Computed values

According to r²SCAN, a dilute Ti solute in La3Ni13B2 (P6/mmm) (remark: it replaces La) has a dissolution energy at saturation of 1.07 eV and a solute relaxation volume of -11.3 Å³ per solute atom.

At the r²SCAN level, a dilute As solute in NiPd3Si4 (P21/m) (remark: it replaces Si) shows a dissolution energy at saturation of 0.85 eV and a solute relaxation volume of 3.5 Å³ per solute atom.

At the r²SCAN level, a dilute Cu solute in Pt2ZrGa (Cmcm) (remark: it replaces Ga) shows a dissolution energy at saturation of 0.42 eV and a solute relaxation volume of -2.4 Å³ per solute atom.

At the r2SCAN+rVV10 level, a dilute N(C) center in anti-CdCl2-type Y2C shows a dissolution energy at saturation of 0.14 eV and a solute relaxation volume of -5.9 Å³ per solute atom.

According to r²SCAN, a dilute Pd solute in Nb3Al2C (P4132) (remark: it replaces Al) has a dissolution energy at saturation of 0.27 eV and a solute relaxation volume of 0.1 Å³ per solute atom.

According to r²SCAN, a dilute Cu solute in ZrFe4P2 (P42/mnm) (remark: it replaces Fe) has a dissolution energy at saturation of 0.39 eV and a solute relaxation volume of 0.0 Å³ per solute atom.

According to r²SCAN, a dilute As solute in ThSi2-type YSi2 (I41/amd) (remark: it replaces Si) has a dissolution energy at saturation of 1.77 eV, a solute relaxation volume of 6.3 Å³ per solute atom and an E_bind of the solute with its most strongly bound neighboring vacancy of 0.67 eV.

According to r²SCAN, a dilute Pd solute in cubic IrBaP (P213, #198) (remark: it replaces Ir) has a dissolution energy at saturation of -0.26 eV and a solute relaxation volume of 2.8 Å³ per solute atom.